DFT results

With r2SCAN, we obtain for Mo2Pd6Ag in P-6m2, hexagonal a reflectivity for light of wavelength 450 nm of 61 %, a reflectivity for light of wavelength 550 nm of 61 %, a reflectivity for light of wavelength 633 nm of 62 % and a reflectivity for light of wavelength 650 nm of 63 %.
With r2SCAN, we obtain for Sr2InRhO6 in Fm-3m, cubic a lightness in the CIE L*a*b* color space of 43, a CIE a* of 2, a CIE b* of -3 and a CIE 1976 a,b chroma of 4.
With r2SCAN, we obtain for CaVOS2 in C2/m, monoclinic a magnitude of e²qQ/h at the O site of 0.937 MHz and a highest pure quadrupole resonance frequency of oxygen of 0.277 MHz.
Calculations on TlNiNpS3 in P21/m with r2SCAN yield a total DOS at the Fermi energy calculated with SOC of 0.26 per eV per atom.
Calculations on MnFeRh6 in P4/mmm with r2SCAN yield a bare plasma frequency ω_pl of 5.00 eV, a Fermi velocity v_F (rms) of 3.90 ×10⁵ m/s, an interconnect figure of merit ρλ of 8.38 ×10⁻¹⁶ Ω m², a minimum unscreened plasma frequency of 4.62 eV, a largest principal value of ω_p of 5.18 eV and a product of resistivity and electron mean free path along the most favourable axis of 8.04 ×10⁻¹⁶ Ω m².
With r2SCAN+rVV10, we obtain for La6Ir2SeS3 in C2/m, monoclinic a Bader volume averaged over La sites of 22.2 Å3, a Bader volume averaged over Ir sites of 32.6 Å3, a Bader volume averaged over Se sites of 31.7 Å3 and a Bader volume averaged over S sites of 29.6 Å3.
Calculations on CsCdPuTe3 in Cmcm, orthorhombic with r2SCAN+rVV10 yield an electron effective mass along c of 2.0 m₀ and an effective electron mass in the a direction of 6.7 m₀.
With r2SCAN+rVV10, we obtain for 119Sn Mössbauer spectroscopy of PbMgSnBr6 in P42nm, tetragonal a tin isomer shift referenced to SnO2 or CaSnO3 of 4.25 mm/s, a quadrupole splitting (QS) at the Sn site of 0.19 mm/s, an electric field gradient V_zz at Sn of -2.25 ×10²¹ V/m² and an EFG asymmetry (Sn) of 0.53.